DFT results

[r2SCAN+rVV10] orthorhombic MnRb2Te2 in Ibam, No. 72: number of electrons in occupied 4p states per Rb atom = 6.0, DOS-weighted average of E − E_VBM over occupied Rb 4p states = -11.07 eV, number of electrons in occupied 3d states per Mn atom = 5.4, DOS-weighted average of E − E_VBM over occupied Mn 3d states = -2.54 eV, number of electrons in occupied 5s states per Te atom = 1.8, DOS-weighted average of E − E_VBM over occupied Te 5s states = -9.81 eV
[r²SCAN] orthorhombic Sn2Pd8Sb in Immm, No. 71: number of electrons in occupied 4d states per Pd atom = 9.4, barycentre of the filled part of the Pd 4d band referenced to the Fermi energy = -3.02 eV, number of electrons in occupied 5s states per Sn atom = 1.3, barycentre of the filled part of the Sn 5s band referenced to the Fermi energy = -8.25 eV, number of electrons in occupied 5p states per Sn atom = 2.6, barycentre of the filled part of the Sn 5p band referenced to the Fermi energy = -3.93 eV
[r2SCAN+rVV10] orthorhombic HgCaCs2Sb2 in Ibam, No. 72: number of electrons in occupied 5p states per Sb atom = 4.6, DOS-weighted average of E − E_VBM over occupied Sb 5p states = -1.02 eV
[r2SCAN+rVV10] orthorhombic RuTaTe4 in Pmn21, No. 31: number of electrons in occupied 4d states per Ru atom = 7.4, barycentre of the filled part of the Ru 4d band referenced to the Fermi energy = -2.51 eV, number of electrons in occupied 5d states per Ta atom = 4.0, barycentre of the filled part of the Ta 5d band referenced to the Fermi energy = -2.65 eV, number of electrons in occupied 5s states per Te atom = 1.8, barycentre of the filled part of the Te 5s band referenced to the Fermi energy = -11.41 eV
[r2SCAN+rVV10] Tl2LaYSe4 in P2/m: number of electrons in occupied 6s states per Tl atom = 1.9, DOS-weighted average of E − E_VBM over occupied Tl 6s states = -4.75 eV, number of electrons in occupied 6p states per Tl atom = 0.9, number of electrons in occupied 5d states per La atom = 1.8, number of electrons in occupied 4f states per La atom = 0.2, DOS-weighted average of E − E_VBM over occupied La 4f states = -1.69 eV
[r²SCAN] Mg8Ir2Bi3 in Cmmm: number of electrons in occupied 5d states per Ir atom = 8.8, barycentre of the filled part of the Ir 5d band referenced to the Fermi energy = -2.07 eV, number of electrons in occupied 6s states per Bi atom = 1.9, barycentre of the filled part of the Bi 6s band referenced to the Fermi energy = -11.19 eV, number of electrons in occupied 6p states per Bi atom = 4.3, barycentre of the filled part of the Bi 6p band referenced to the Fermi energy = -2.81 eV
[r²SCAN] Sc2SbS in R3m: number of electrons in occupied 3p states per S atom = 4.8, barycentre of the filled part of the S 3p band referenced to the Fermi energy = -5.20 eV
[r2SCAN+rVV10] C10H10Br4I2N2O2U in P-1: number of electrons in occupied 2p states per N atom = 3.4, DOS-weighted average of E − E_VBM over occupied N 2p states = -6.95 eV, number of electrons in occupied 1s states per H atom = 0.6, DOS-weighted average of E − E_VBM over occupied H 1s states = -6.42 eV, number of electrons in occupied 6d states per U atom = 1.9, DOS-weighted average of E − E_VBM over occupied U 6d states = -2.76 eV